- LaRu2RhB2 (space group Cmmm, no. 65): PBEsol bulk modulus K 226 GPa
- Sc3PtZn3Si2 (space group P-62m, no. 189): PBEsol bulk modulus K 116 GPa
- IrPd3Zn4 (space group P4/mmm, no. 123): MACE-MPA-0 (machine-learned potential) bulk modulus K 143 GPa
- BiNbO4 (space group P2/c): SevenNet-0+D3(BJ) (machine-learned potential) bulk modulus K 110 GPa
- ScPt2Ag (space group I4/mmm, no. 139): PET-MAD-S 1.6 (machine-learned potential) bulk modulus K 154 GPa
- Na2CdGeS4 (space group I-42m, no. 121): PBEsol bulk modulus K 33 GPa
- AgTaWMo (space group Cmm2, no. 35): PBEsol bulk modulus K 222 GPa
- BaNi2Ga2 (space group I4/mmm, no. 139): PBEsol bulk modulus K 66 GPa
- Ti6Ni4InGa (space group I4/mmm, no. 139): PBEsol bulk modulus K 145 GPa
- MnPb4 (space group Im-3m, no. 229): r2SCAN bulk modulus K 43 GPa
- In2SnO5 (space group Cmcm, no. 63): PBEsol bulk modulus K 150 GPa
- Fr2KYI6 (space group Fm-3m, no. 225): LDA+SOC bulk modulus K 16 GPa
- LiTaO2 (space group P63/mmc, no. 194): PBEsol bulk modulus K 173 GPa
- LaFeCoP2 (space group I-4m2, no. 119): r2SCAN bulk modulus K 135 GPa
- Ti4Rh (space group R-3m, no. 166): MACE-MPA-0 (machine-learned potential) bulk modulus K 151 GPa
- Y4O4IBr3 (space group Cm): rVV10 bulk modulus K 41 GPa
- In2SiO (space group R-3m, no. 166): HSE06 bulk modulus K 80 GPa
- Rh2CuAl (space group P4/mmm, no. 123): PET-OMat-S (machine-learned potential) bulk modulus K 188 GPa
- Ga5Sb3Se3 (space group Pmm2, no. 25): PET-MAD-S 1.6 (machine-learned potential) bulk modulus K 35 GPa
- Sc2WN4 (space group Fddd, no. 70): PBEsol bulk modulus K 152 GPa
- AgCu3Al2 (space group P3m1, no. 156): PET-OMat-S (machine-learned potential) bulk modulus K 110 GPa
- CaZnO2 (space group I41/amd, no. 141): PBEsol bulk modulus K 133 GPa
- TiVCo2As2 (space group P-4m2, no. 115): PET-OMat-S (machine-learned potential) bulk modulus K 146 GPa
- Sr2CaInO (space group P4/mmm, no. 123): HSE06 bulk modulus K 43 GPa